Simulation summary

Q: What does r2SCAN give for substitutional silicon on the boron site in GaAlBN₃ in P2₁ (1/6 substitution)?
A: The lattice constant a is 5.145 Å, the lattice constant b is 4.807 Å, the lattice constant c is 5.167 Å, the mean distance from the doped site to its 4 nearest neighbours is 1.752 Å and the change in volume per atom is 3.089 %.

Task: estimate the HSE06 result for the SnGe₃(101̄0) surface in R3̄ (thickness t = 9.0 Å) (remark: doubtful: it includes the strain energy of another functional's geometry).
Answer: surface energy 0.6 J/m2

Task: estimate the HSE06 result for Ga₂AlAs₃ in F222 (remark: doubtful: it includes the strain energy of another functional's geometry).
Answer: formation energy 0.0 eV/atom

Task: estimate the PET-MAD-S 1.6 (machine-learned potential) result for CaAuAl₂ in Cmcm.
Answer: lowest optical phonon at the zone centre (negative if imaginary) 79.78 cm⁻¹

Task: estimate the r2SCAN result for P substituting for C in Nb3Al2C in P4132 (1 in 4).
Answer: lattice constant a 7.183 Å, mean distance from the doped site to its 6 nearest neighbours 2.410 Å and change in volume per atom 3.901 %

Q: What does r2SCAN+D3(BJ) give for the Zr₅TaZn₄(110) surface in P4/mmm (thickness t = 7.1 Å)?
A: The work function is 4.1 eV.

Task: estimate the r2SCAN result for substitutional antimony on the germanium site in BeHgGeSe₄ in I4̄ (1/5 substitution).
Answer: substitution energy 1.3 eV

Q: What does PET-MAD-S 1.6 (machine-learned potential) give for AgAu₇Sn₈Sb₈ in P1?
A: The elastic Debye temperature is 173.6 K.

Task: estimate the MS-B86bl result for the Ga₅P₃Sb₂(100) surface in Imm2 (thickness t = 8.1 Å).
Answer: electron affinity 3.8 eV

Task: estimate the HSE06 result for Ru₂GaB in C2/c.
Answer: density of states within about 0.4 eV of the Fermi level 0.265 states/eV per atom

Task: estimate the PBEsol result for TaPd2Cu in I4/mmm.
Answer: lowest optical phonon at the zone centre (negative if imaginary) 142.6 cm⁻¹

Q: What does MACE-MPA-0 (machine-learned potential) give for Ni₃PtSi₄Ge₄ in I4/mmm?
A: The volume is 16 Å³/atom.

Q: What does r2SCAN give for the Ta₅Mo₄(110) surface in I4/mmm (thickness t = 6.8 Å)?
A: The work function is 4.8 eV.

Task: estimate the PBEsol result for a neutral vacancy on the silicon sublattice in Mn₂FeSi in I4/mmm (32-atom cell, μi = μi(pure element)) (remark: doubtful).
Answer: formation energy 4.1 eV

Q: What does r2SCAN give for Zr₅Ta₃Co₂Ni₂ in Cm?
A: The formation energy is -0.2 eV/atom.

Q: What does PBEsol give for substitutional lead on the manganese site in rock-salt manganese mononitride (1/16 substitution) (remark: not the ground state; doubtful)?
A: The net spin moment of the cell is 41.76 μB.

Task: estimate the N12 result for P substituting for As in Sc2CoAs in Amm2 (1 in 6).
Answer: substitution energy -0.6 eV

Q: What does HSE06 give for the KCuFCl₂(100) surface in I4/mcm (thickness t = 10.5 Å) (remark: doubtful: it includes the strain energy of another functional's geometry)?
A: The surface energy is 0.1 J/m2.

Q: What does HSE06 give for the IrSbS(100) surface in Pca2₁ (thickness t = 6.0 Å)?
A: The ionization potential is 5.2 eV.

Task: estimate the WC result for the Hf₃Mn₂Ag(110) surface in P4/mmm (thickness t = 4.4 Å).
Answer: magnetic moment 0.5 μB/atom

Task: estimate the PBEsol result for the lanthanum indate(112̄0) surface in P6₃/mmc (thickness t = 7.6 Å).
Answer: electron affinity 3.0 eV

Q: What does PBEsol give for Pt₂NiAg in R3̄m?
A: The calculated band gap is 0.0 eV.

Q: What does SevenNet-l3i5 (machine-learned potential) give for La₂CoSi in R3m (remark: doubtful: it relaxed to a cell whose proportions differ from the given one's by over 8%)?
A: The elastic constant C44 is 3.32 GPa, the Poisson's ratio (Hill average) is 0.459, the longitudinal speed of sound in a polycrystal is 2.889 km/s, the transverse speed of sound in a polycrystal is 0.796 km/s and the elastic Debye temperature is 91.28 K.

Q: What does PBEsol give for the Pt₃Cu₂In(010) surface in Cmmm (thickness t = 18.1 Å)?
A: The surface energy is 1.6 J/m2.

Task: estimate the LDA result for IrCo4 in I4/mmm.
Answer: density of states within about 0.2 eV of the Fermi level 1.398 states/eV per atom, spin polarisation near the Fermi level -21.19 % and largest spin moment on one atom 1.553 μB

Task: estimate the r2SCAN+rVV10 result for a neutral hydrogen interstitial defect in NiAgCu₂ in I4/mmm (32-site supercell).
Answer: density of states within about 0.4 eV of the Fermi level 0.512 states/eV per atom

Q: What does r2SCAN give for the Ag₅F₃Br₂(100) surface in C2/m (thickness t = 15.4 Å)?
A: The surface energy is 0.4 J/m2.

Q: What does PET-OMat-S (machine-learned potential) give for Y₃PtIn₅ in P6̄2m?
A: The lowest optical phonon at the zone centre (negative if imaginary) is 72.91 cm⁻¹.

Task: estimate the r2SCAN result for substitutional tin on the arsenic site in BaZrAs₂O₈ in P3̄ (1/6 substitution).
Answer: net spin moment of the cell 1 μB and largest spin moment on one atom 0.752 μB

Q: What does r2SCAN give for the SrPd₂In(101̄0) surface in P6₃/mmc (thickness t = 7.9 Å)?
A: The surface energy is 1.1 J/m2.

Task: estimate the r2SCAN result for Cr3Si-type Nb₃Rh.
Answer: lattice constant a 5.146 Å, density 9.300 g/cm³, mean distance to the nearest neighbour 2.649 Å and mean distance from Rh to its 12 nearest neighbours 2.877 Å
As measured, it has a = 5.132 Å (W3O type (cP8), polycrystal, X-ray diffraction).

Task: estimate the PBEsol result for the Cs₂Al₂P₂S(010) surface in C2/m (thickness t = 5.9 Å).
Answer: surface energy 0.5 J/m2